First-principles data

* rhombohedral SrPtCl6 (space group R-3m, rhombohedral), on the lattice of SrPtBr6: TASK (remark: doubtful) effective mass of electrons 0.78 m0
* monoclinic Ba2SiO4 (dibarium silicate) (space group P21/m, monoclinic): HSE06 effective mass of electrons 0.46 m0
* orthorhombic Al5B2P5As2 (space group Imm2, orthorhombic): AK13 effective mass of electrons 0.43 m0
* pyrite platinum dinitride, +1.5% uniaxial strain along [001]: PBEsol (remark: doubtful) effective mass of electrons 0.57 m0
* monoclinic Mg2Cd3ZnO6 (space group P2/m, monoclinic), -1.5% uniaxial strain along [010]: r2SCAN effective mass of electrons 0.21 m0
* MgPb2Hg2Te5 (space group Imm2): r2SCAN (remark: doubtful) effective mass of electrons 0.43 m0
* Sn4H8N2S2 (space group C2/c), +2% biaxial strain in the (001) plane, other dimensions held: rVV10 effective mass of electrons 0.62 m0
* monoclinic Rb2BaSn2Se4 (space group C2/m, monoclinic): r2SCAN effective mass of electrons 0.33 m0
* triclinic C5H13N3O3 (space group P-1, triclinic): r2SCAN+D3(BJ) (remark: doubtful) effective mass of electrons 6.71 m0
* Ba2CaF6 (space group I4/mmm): vdW-DF2 effective mass of electrons 0.58 m0
* monoclinic AsOF (space group P21, monoclinic), +1% biaxial strain in the (010) plane: rev-vdW-DF2 effective mass of electrons 1.23 m0
* cubic LiHfRhSn (space group F-43m, cubic): r2SCAN effective mass of electrons 2.20 m0
* Ga3BP4 (space group I-42m), at 6 GPa: GLLB-SC effective mass of electrons 0.31 m0
* rhombohedral NaTaF6 (sodium hexafluorotantalate) (space group R-3m, rhombohedral): r2SCAN (remark: doubtful) effective mass of electrons 2.40 m0
* trigonal KInMo2O8 (space group P-3m1, trigonal): PBEsol effective mass of electrons 2.74 m0
* tetragonal Sr4Hf3O10 (space group I4/mmm, tetragonal), at 10 GPa: r2SCAN effective mass of electrons 0.48 m0
* monoclinic C6H2Br4 (space group P21/c, monoclinic): rVV10 (remark: doubtful) effective mass of electrons 1.54 m0
* monoclinic HgZn5STe3Se2 (space group Pm, monoclinic): TASK effective mass of electrons 0.15 m0
* tetragonal NaAu3ZrTe4 (space group P-42m, tetragonal), -3.6% biaxial strain in the (100) plane: LDA effective mass of electrons 0.31 m0
* monoclinic Li8Se3SO16 (space group P2, monoclinic): mBJ effective mass of electrons 1.22 m0
* GeSi5 (space group P2/c), +1% biaxial strain in the (001) plane: BEEF-vdW effective mass of electrons 0.29 m0
* RbTlCu4Cl4I2 (space group Pm): LDA effective mass of electrons 0.69 m0
* KTlBa2Br6 (space group R3): AM05 effective mass of electrons 1.24 m0
* InGaMgO4 (space group R3m): optB88-vdW effective mass of electrons 0.23 m0